Simulation summary

| formula | symmetry | case | method | remark | E_surf [J m-2] |
|---|---|---|---|---|---|
| LiIrF6 | R-3, rhombohedral | (10-14)-oriented surface | r2SCAN | - | 0.21 |
| Mg2In2SeS4 | P-3m1, trigonal | (0001)-oriented surface | r²SCAN+rVV10 | - | 0.13 |
| Y4AuTe3 | Pm-3m | (100) surface | r²SCAN+rVV10 | - | 0.65 |
| La3MgO | Pm-3m, cubic | (100)-oriented surface | r²SCAN+rVV10 | - | 0.99 |
| MgAl5O8 | F-43m, cubic | (100)-oriented surface | r2SCAN | - | 0.48 |
| V4MoMn | P4/mmm, tetragonal | (101)-oriented surface | r2SCAN | - | 2.69 |
| stannite Cu2CdGeTe4 | - | (112)-oriented surface | r2SCAN | may be polar | 0.39 |
| HfGeTe3 | Pnma | (101) surface | r²SCAN+rVV10 | - | 0.21 |
| Ta2Nb3Mo2 | I4mm | (112) surface | r2SCAN | - | 2.72 |
| TiW7 | P4/mmm | (113) surface | r2SCAN | - | 3.68 |
| pyrite-type magnesium ditelluride | - | (201)-oriented surface | r²SCAN+rVV10 | - | 0.56 |
| Dy2Fe15Co2C | C2/m, monoclinic | (001)-oriented surface | r2SCAN | - | 1.94 |
| Ba5Bi2O2 | P4/mmm | (102) surface | r2SCAN | may be polar | 0.55 |
| Pd3Pt2 | I4/mmm, tetragonal | (107)-oriented surface | PBEsol | - | 1.89 |
| Y3Co2Ge7 | Cmmm, orthorhombic | (101)-oriented surface, NM calculation | r2SCAN | - | 1.17 |
| Gd2ReC2 | Pnma, orthorhombic | (101)-oriented surface | r²SCAN+rVV10 | - | 1.82 |